Relaxed structures from a DFT study of the aqueous cleavage of the W-O bond of WO2(OH)-OWO2OH (a cluster model of WO3) by Cl⁻; 3 further explicit waters

They can include metastable forms and fragments. Learned potentials proposed many of the starting structures.

An intermediate (1 Cl, 8 H, 10 O and 2 W atoms, charge -1, singlet), relaxed in B3LYP-D4 in a continuum of water:
21
pbc="F F F"
O 1.049 2.96 -0.486
W 0.933 1.376 -1.195
O 0.383 1.97 -2.964
O 2.583 0.922 -1.512
O 0.642 0.314 0.384
W 0.478 -1.361 1.284
O 2.119 -1.613 1.793
O 0.323 -2.385 -0.129
O -0.313 -2.466 2.677
Cl -2.179 -0.732 1.074
O -1.381 1.435 -0.956
O 0.284 -0.642 -2.215
O 0.264 0.215 3.022
H 0.382 1.321 -3.684
H -1.282 -2.486 2.723
H -0.613 -0.624 -2.586
H -0.362 -0.013 3.729
H -1.729 0.743 -0.339
H 0.023 1.109 2.728
H -1.889 1.355 -1.779
H 0.285 -1.395 -1.57

An intermediate (1 Cl, 8 H, 10 O and 2 W atoms, charge -1, singlet), relaxed in B3LYP-D4 in a continuum of water:
21
pbc="F F F"
O 0.363 0.636 3.753
W -0.148 0.726 2.097
O 1.61 0.785 1.201
O -0.549 2.4 1.849
O -0.868 0.378 -0.072
W -0.325 -0.623 -1.76
O 0.526 -0.857 -3.468
O -1.846 -1.395 -2.058
O 0.597 -1.786 -0.834
Cl -1.13 1.625 -2.749
O 1.55 0.734 -1.434
O 0.39 -1.513 1.812
O -1.895 -0.074 2.408
H -1.465 1.115 -0.282
H 2.242 0.094 1.457
H 0.526 -1.743 0.856
H -2.417 -0.275 1.616
H 1.45 1.628 -1.8
H -0.317 -2.098 2.128
H 1.652 0.846 -0.444
H 0.055 -0.602 -4.276

The products' complex (1 Cl, 8 H, 10 O and 2 W atoms, charge -1, singlet), relaxed in B3LYP-D4 in a continuum of water:
21
pbc="F F F"
O -1.237 -1.074 4.328
W -0.747 -0.567 2.558
O 0.352 -1.783 1.903
O 0.057 0.999 2.497
O -2.148 -0.481 1.482
W 0.199 -1.085 -2.189
O 1.378 -1.724 -3.291
O -0.971 -2.353 -2.019
O 1.194 -1.243 -0.585
Cl -0.975 0.125 -3.974
O -1.297 0.193 -0.976
O 1.328 2.087 0.291
O 1.207 0.95 -2.08
H -1.64 -0.129 -0.1
H 0.812 -1.462 0.306
H 2.248 2.203 0.575
H 1.258 1.364 -1.162
H -1.078 1.128 -0.845
H -1.72 -0.459 4.906
H 0.874 1.667 1.061
H 0.904 1.644 -2.687

The reactants' complex (1 Cl, 8 H, 10 O and 2 W atoms, charge -1, singlet), relaxed in B3LYP-D4 in a continuum of water:
21
pbc="F F F"
O 0.105 3.104 -0.631
W 1.119 1.565 -0.06
O 2.15 1.295 -1.428
O 2.119 2.401 1.086
O 1.32 -0.262 0.722
W 0.625 -1.89 1.207
O 1.656 -2.638 2.387
O 0.561 -2.932 -0.197
O -1.073 -1.718 1.973
Cl -3.093 0.069 0.581
O 0.091 -1.606 -2.567
O -0.565 0.557 -1.19
O -0.552 1.587 1.589
H -1.404 0.348 -0.712
H -1.804 -1.231 1.486
H -1.421 1.191 1.329
H -0.476 2.971 -1.397
H 0.928 -1.467 -3.036
H -0.285 1.1 2.386
H 0.315 -2.187 -1.804
H -0.316 -0.256 -1.724
